{"compound": "free-standing (110) slab of polar orthorhombic (Pca21) HfO2 with 12 cation layers", "system": "without surface passivation, polar axis along [001]", "method": "one-shot HSE06 on r2SCAN+rVV10 orbitals and geometries", "remark": "not checked against measurements", "specific surface energy (mean of both faces) [J m⁻²]": 1.67, "energy difference E − E_m (m: bulk monoclinic P21/c phase) [meV per cation]": 389.4, "bulk energy difference ΔE, parent phase minus monoclinic (P21/c) phase [meV per cation]": 71.9}
{"compound": "a free-standing (011) film of 12 cation layers cut from polar orthorhombic (Pca21) ZrO2", "system": "polar axis c, with 1 × (F⁻ added on the positive face and O replaced by F on the negative face) per 38 Å² cell", "method": "r2SCAN+rVV10", "remark": "not checked against measurements", "specific surface energy (mean of both faces, relative to the crystal and free HF and H2O at 0 K) [J m⁻²]": 1.12, "energy above the monoclinic bulk (space group P21/c), with HF and H2O referenced to the free molecules at 0 K [meV per cation]": 256.2, "bulk energy difference ΔE, parent phase minus monoclinic (P21/c) phase [meV per cation]": 34.8, "vacuum level on the side the polarization points toward minus that on the opposite side [eV]": 2.08}
{"compound": "slab model of the tetragonal Hf0.5Zr0.5O2 (101) surface (P42/nmc, free-standing, 5 cation layers)", "system": "indices based on a 3.6 × 3.6 × 5.2 Å unit cell, alternating Hf/Zr layers, 2 NH substituted for O per 45 Å² on each side", "method": "one-shot HSE06 on r2SCAN+rVV10 orbitals and geometries", "remark": "not checked against measurements", "specific surface energy (mean of both faces, relative to the crystal and free NH3 and H2O at 0 K) [J m⁻²]": 1.85, "energy above the monoclinic bulk (space group P21/c), with NH3 and H2O referenced to the free molecules at 0 K [meV per cation]": 645.3, "bulk energy difference ΔE, parent phase minus monoclinic (P21/c) phase [meV per cation]": 125.9, "ΔE per O → NH substitution vs. the bare slab (NH3 in, H2O out, negative if favorable) [eV]": 0.937}
{"compound": "cubic NiAl", "space_group": "Pm-3m, No. 221", "system": "(5 5 -1) face, vicinal of (110), no reconstruction, 2nd-lowest-energy step termination at mid-range μ in PBEsol, lowest CN = 7 (Ni), Al step excess of −0.5 atoms per period over bulk and terrace contributions", "method": "DFT-PBEsol", "remark": "not checked against measurements", "specific surface energy (chemical potentials midway between the pure elements' limits) [J m⁻²]": 2.04}
{"compound": "freestanding (100) film of orthorhombic TiO2 (brookite, space group Pbca) with a thickness of 10 cation layers", "system": "bare slab, Miller indices for a 9.2 × 5.4 × 5.1 Å cell", "method": "one-shot HSE06 on r2SCAN+rVV10 orbitals and geometries", "remark": "not checked against measurements", "specific surface energy (mean of both faces) [J m⁻²]": 0.97}
{"compound": "unsupported (11-20) slab of corundum-type α-Al2O3 (space group R-3c) containing 6 cation layers", "system": "hkl in the 4.8 × 4.8 × 13.0 Å cell setting, 4 HF/36 Å² adsorbed on each face", "method": "r2SCAN on r2SCAN+rVV10 geometries", "remark": "not checked against measurements", "specific surface energy (mean of both faces, relative to the crystal and free HF at 0 K) [J m⁻²]": -1.35, "energy above the bulk α polymorph (corundum, R-3c) plus free HF at 0 K [meV per cation]": -250.3, "average adsorption energy E_ads per HF molecule, referenced to the clean slab (negative if favourable) [eV]": -2.021}
{"compound": "CoSi2(113) surface", "system": "fluorite-type, no reconstruction, stepped surface with (111) terraces ending in a full Si-Co-Si layer, edge termination ranked third in stability by PBEsol at the midpoint of the chemical potential range, minimum coordination number 4 (on Co), Si-deficient by 1 atom per period with respect to the crystal and its terraces", "method": "RPBE on rescaled PBEsol geometries", "remark": "not checked against measurements", "specific surface energy (chemical potentials midway between the pure elements' limits) [J m⁻²]": 1.95}
{"compound": "free-standing wurtzite (P6_3mc) ZnO(11-20) slab with 10 cation layers", "system": "with 4 adsorbed H2O per face in a 29 Å² surface unit cell", "method": "LDA on r2SCAN+rVV10 geometries", "remark": "the same calculation in r2SCAN+rVV10 missed its lab check", "specific surface energy (mean of both faces, relative to the crystal and free H2O at 0 K) [J m⁻²]": -1.58, "average adsorption energy E_ads per H2O molecule, referenced to the clean slab (negative if favourable) [eV]": -1.270}
{"compound": "free-standing wurtzite (P6_3mc) AlN(11-20) slab with 3 cation layers", "system": "unpassivated", "method": "HSE06 on r2SCAN+rVV10 geometries", "remark": "not checked against measurements", "specific surface energy (mean of both faces) [J m⁻²]": 2.54, "ΔE vs. bulk WZ (P63mc) [meV per cation]": 1408.7, "magnitude of the vacuum-level step across the film [eV]": 0.00}
{"compound": "cubic CoSi(210) surface", "space_group": "P213, No. 198", "system": "outer planes as cut: Co/Si/Si/Co at depths of 0.0/0.1/0.2/0.3 Å", "method": "rev-vdW-DF2", "remark": "not checked against measurements", "specific surface energy [J m⁻²]": 2.96}
{"compound": "PtAl2", "space_group": "Fm-3m", "system": "(210) surface, outer planes as cut: Al2/Pt/Al2/Pt at depths of 0.0/0.7/1.3/2.0 Å", "method": "optB88-vdW//rev-vdW-DF2", "remark": "not checked against measurements", "specific surface energy (at mid-range chemical potentials) [J m⁻²]": 1.56}